DFT results

Compound & System & Method & Remark & Result \\
\hline
thermal ALD of Ru on Ru(0001) from Ru(C2H5)Cp(CO)2, then HCHO & doses: 10 Pa for 2 s then 100 Pa for 10 s, with 5 s purges & a mean-field microkinetic model on r2SCAN+rVV10//rev-vdW-DF2 (worse than guessing on published processes) & this model missed its lab check; the model has no sink for the precursor's carbon, so any that stays limits growth; no growth of Ru, with solid C favoured; that may be false, as this functional puts deposition too far uphill; not yet steady & net Ru growth per cycle (100 °C) 0.044 atoms/nm² \\
thermal ALD of RuSi on Ru/Si-terminated CsCl-type RuSi(110) from Ru(acac)2(CO)2, then SiH3N(CH3)2 & doses: 10 Pa for 2 s then 100 Pa for 10 s, with 5 s purges, acac: acetylacetonate & a mean-field microkinetic model on RPBE//rev-vdW-DF2 (worse than guessing on published processes) & this model missed its lab check; the model has no sink for the precursor's carbon, so any that stays limits growth; saturation is unsure, as dense layers rebuild the surface; no growth of RuSi, with solid C favoured; that may be false, as this functional puts deposition too far uphill; not yet steady & net Ru growth per cycle (200 °C) 0.00 atoms/nm²; net Si growth per cycle (200 °C) 0.00 atoms/nm² \\